Computed values

* wurtzite GaN (P63mc), Li on Ga's site next to interstitial Li, charge -1, Cs symmetry, local vibrational mode: the 4th highest of 9 found about its light atoms, in a phonon gap: r²SCAN (remark: its lab check passed, but had no case like this; further local modes may be missing) isotope shift of the harmonic wavenumber (⁶Li in place of ⁷Li at both of the defect's Li) 22.3 cm-1
* 4H-SiC (P63mc), interstitial C, 4H polytype, charge -1, Cs symmetry, local vibrational mode: the 4th highest of 4, in a phonon gap: r²SCAN (remark: its lab check passed, but had no case like this) ¹²C→¹³C isotope shift of the harmonic frequency for the defect's C atom -6.2 cm⁻¹
* low quartz (SiO2), hydrogen–oxygen complex (H_i–O_i), charge 0, C1 symmetry, local vibrational mode: the 2nd highest of 2, a bend or wag of H across its bond to O, in a phonon gap: r²SCAN (remark: its lab check passed, but had no case like this) change in harmonic vibrational frequency upon ¹⁸O labeling of the ¹⁶O atom of the defect -1.5 cm⁻¹
* monoclinic HfO2 (P21/c), C on O's site next to In on Hf's site, charge 0, at a 3-fold site of O, C1 symmetry, local vibrational mode: the only one, mainly a stretch of O-C: r²SCAN (remark: its lab check passed, but had no case like this) ¹²C→¹³C isotope shift of the harmonic frequency for the defect's C atom -20.2 cm⁻¹, ¹⁶O → ¹⁸O isotope shift of the harmonic frequency for an O atom 1.46 Å from the defect C atom -18.1 cm⁻¹